Computed values

α-Al2O3 (R-3c), Cl on O's site next to Ga on Al's site, charge +1 / r²SCAN / q_Bader(O) averaged over 4 atoms 2.1 Å from the defect center: -1.58 e / q_Bader(Al) averaged over 2 atoms 2.4 Å from the defect center: 2.50 e / net Bader charge of one oxygen atom located 2.8 Å from the centre of the defect: -1.67 e / net Bader charge of one oxygen atom located 2.9 Å from the centre of the defect: -1.55 e / net Bader charge of one aluminum atom located 3.0 Å from the centre of the defect: 2.50 e / q_Bader(O) averaged over 2 atoms 3.3 Å from the defect center: -1.67 e
monoclinic HfO2 (P21/c), Sn on Hf's site next to W on Hf's site, charge +2, atom: O with 1 W at 2.04 Å, 1 Sn at 2.09 Å and 1 Hf at 2.14 Å, 2.0 Å from the defect / r²SCAN / ground-state Bader charge of O: -1.21 e / defect-induced change in the Bader charge on oxygen: 0.08 e
monoclinic ZrO2 (P21/c), N on O's site next to Ti on Zr's site, charge -1, on the O site with 4 Zr at 2.15 to 2.27 Å / r²SCAN / net Bader charge of one oxygen atom located 4.7 Å from the centre of the defect: -1.30 e
pristine anatase TiO2(101), surface O atom (bonded to 3 Ti, and to Zr of the adsorbate; 0.8 Å below the adsorbate-free surface's top heavy atom) beside intact adsorbed ZrCl4, coverage 0.86 per nm² / r2SCAN on r2SCAN+rVV10 geometries / ground-state Bader charge of O: -1.22 e / Bader charge of O with the core hole (hole charge included): -0.79 e